Calculated properties

Crystal  Symmetry  Method  Remark  Result
Y₄ScMg  P4/mmm, No. 123  r²SCAN  metallic, and in good metals electrons carry most of the heat  bulk modulus divided by modulus of rigidity 1.78; longitudinal speed of sound 4.37 km/s; transverse wave speed c_T 2.48 km/s; Debye velocity 2.75 km/s; Debye temperature 263 K; glass limit of κ_lat 0.53 W/(m·K)
Cs3RbAu2H6  P-3m1  r2SCAN+rVV10  -  effective mass of holes in the a–b plane 0.74 mₑ; m_h* along c 1.2 mₑ
K₃MnRe₂O₉  P3̄m1, No. 164  r2SCAN+U  -  calculated energy gap including spin-orbit interaction 0.00 eV
Sc6Zn2ON  Fm-3m  r²SCAN  -  elastic constant C11 228 GPa; elastic constant C12 51.7 GPa; elastic constant C44 88.5 GPa
NbRhGa₂  P4/mmm, No. 123  r²SCAN  -  real part of the dielectric constant at a wavelength of 633 nm -0.53; Im(ε) at 633 nm 18
PbYAgS₃  C2/m, No. 12  r²SCAN  -  Ag 4d orbital occupancy per atom 9.8; occupied Ag 4d band center relative to the valence band maximum -3.44 eV; Pb 6s orbital occupancy per atom 2.0; occupied Pb 6s band center relative to the valence band maximum -7.38 eV; Pb 6p orbital occupancy per atom 1.4; Y 4d orbital occupancy per atom 1.8
Na₃TmY₂S₆  C2/m, No. 12  r²SCAN  -  nearest-neighbour Tm–S distance 2.71 Å; nearest-neighbour Y–S distance 2.74 Å; nearest-neighbour Na–S distance 2.90 Å
Cu₄Au₃Ga₂  C2/m, No. 12  r²SCAN  -  spectral extent of optical hyperbolicity 0.00 eV; average interband ε₂ between 800 and 2500 nm 36
C₁₄H₁₈Cu₂N₂O₁₄  P1̄, No. 2  r2SCAN+rVV10  -  cell volume per atom 9.1 Å^3/atom
Na₂HgI₄  Fd3̄m, No. 227  r2SCAN+rVV10  -  average QTAIM atomic volume of Na 9.9 Å^3; average QTAIM atomic volume of Hg 28.1 Å^3; average QTAIM atomic volume of I 52.7 Å^3
YPd2CuAl4  R-3m  r²SCAN  -  maximum ρλ over the transport axes 28.5 ×10⁻¹⁶ Ω m²
La₂Cu₂Sn  Cmmm, No. 65  r²SCAN  -  bulk modulus B_0 64 GPa